Calculated properties

PBEsol on HSE06 geometries run on hexagonal La2O3 in P-3m1, Bi on La's site, charge +1, spin 1/2, about C3v symmetry, nucleus: O with 1 Bi at 2.14 Å and 3 La at 2.48 to 2.61 Å, with the most spin, mean of 3 alike (remark: this charge is never the stable one) finished: isotropic ¹⁷O hyperfine coupling a = -20.0 MHz, axial ¹⁷O hyperfine coupling b (A∥ = a + 2b) = -22.7 MHz, quadrupole coupling eQVzz/h of ¹⁷O = -5.00 MHz, net spin on the atom (in its Voronoi cell) = 0.149 electrons
r2SCAN on HSE06 geometries run on β-Ga₂O₃, nearest-neighbor C_O–Sn_Ga pair, charge 0, spin 1/2, on the Ga site with 6 O at a mean 2.00 Å and the O site with 3 Ga at a mean 1.87 Å, about Cs symmetry, nucleus: O with 3 Ga at 1.84 to 1.97 Å, 2.95 Å from the atom with the most spin (remark: this charge is never the stable one; in a test radical the isotropic part was over 25% off the all-electron value) finished: isotropic ¹⁷O hyperfine coupling a = -16.1 MHz, axial ¹⁷O hyperfine coupling b (A∥ = a + 2b) = -5.48 MHz
PBEsol on HSE06 geometries run on ferroelectric orthorhombic HfO₂, nearest-neighbor Mg_Hf–Si_Hf pair, charge -1, spin 1/2, about C1 symmetry, nucleus: O with 1 Si at 1.89 Å and 2 Hf at 2.09 to 2.21 Å, 2.19 Å from the atom with the most spin (remark: this charge is never the stable one; the electron may be partly the host's own) finished: isotropic ¹⁷O hyperfine coupling a = -41.5 MHz, axial ¹⁷O hyperfine coupling b (A∥ = a + 2b) = -46.0 MHz, quadrupole coupling eQVzz/h of ¹⁷O = -3.34 MHz, net spin on the atom (in its Voronoi cell) = 0.287 electrons
hybrid DFT (HSE06) run on monoclinic ZrO₂ in P2₁/c, nearest-neighbor La_Zr–Ti_Zr pair, charge 0, spin 1/2, about C1 symmetry, nucleus: O with 1 Ti at 1.89 Å, 1 Zr at 2.14 Å, 1 O at 2.16 Å and 1 La at 2.50 Å, 2.16 Å from the atom with the most spin (remark: a lower, rearranged state exists) finished: isotropic ¹⁷O hyperfine coupling a = -55.6 MHz, axial ¹⁷O hyperfine coupling b (A∥ = a + 2b) = -52.7 MHz, quadrupole coupling eQVzz/h of ¹⁷O = -4.68 MHz, field-gradient asymmetry η = 0.75, net spin on the atom (in its Voronoi cell) = 0.323 electrons, net s spin on the atom (in its PAW sphere) = 0.009 electrons
PBEsol on HSE06 geometries run on rutile GeO₂, Tc_Ge, charge 0, spin 3/2, about D2h symmetry, nucleus: O with 2 Ge at 1.86 to 1.89 Å and 1 Tc at 1.97 Å, 1.97 Å from the atom with the most spin, mean of 4 alike finished: isotropic ¹⁷O hyperfine coupling a = 0.64 MHz, axial ¹⁷O hyperfine coupling b (A∥ = a + 2b) = -4.05 MHz, quadrupole coupling eQVzz/h of ¹⁷O = 6.36 MHz, net spin on the atom (in its Voronoi cell) = 0.113 electrons
PBEsol on HSE06 geometries run on α-Al2O3 in R-3c, C on Al's site next to Zn on Al's site, charge +2, spin 1, about C1 symmetry, nucleus: O with 2 Al at 1.86 to 1.90 Å and 1 Zn at 1.96 Å, with the most spin finished: isotropic ¹⁷O hyperfine coupling a = -13.1 MHz, axial ¹⁷O hyperfine coupling b (A∥ = a + 2b) = -39.9 MHz, quadrupole coupling eQVzz/h of ¹⁷O = -7.92 MHz, net spin on the atom (in its Voronoi cell) = 0.560 electrons
DD-PBE0 on HSE06 geometries run on ordered Hf₀.₅Zr₀.₅O₂ in Pc, nearest-neighbor W_Hf–Oᵢ pair, polar orthorhombic phase, Hf and Zr in alternate (001) planes, charge +1, spin 1/2, about C1 symmetry, nucleus: O with 1 W at 1.95 Å, 1 O at 1.97 Å and 2 Zr at 2.31 to 2.53 Å, part of the defect and with the most spin (remark: this charge is never the stable one) finished: isotropic ¹⁷O hyperfine coupling a = -45.9 MHz, axial ¹⁷O hyperfine coupling b (A∥ = a + 2b) = -96.3 MHz, quadrupole coupling eQVzz/h of ¹⁷O = -6.79 MHz, net spin on the atom (in its Voronoi cell) = 0.587 electrons
DD-PBE0 on HSE06 geometries run on antiferrodistortive SrTiO₃, Ir_Ti, charge +2, spin 3/2, about C1 symmetry, nucleus: O with 2 Ti at 1.87 to 2.05 Å and 2 Sr at 2.67 to 2.69 Å, 4.28 Å from the atom with the most spin, mean of 2 alike (remark: some of the distortion may be the host's own) finished: isotropic ¹⁷O hyperfine coupling a = -0.43 MHz, axial ¹⁷O hyperfine coupling b (A∥ = a + 2b) = -0.67 MHz, quadrupole coupling eQVzz/h of ¹⁷O = -0.90 MHz, net spin on the atom (in its Voronoi cell) = 0.010 electrons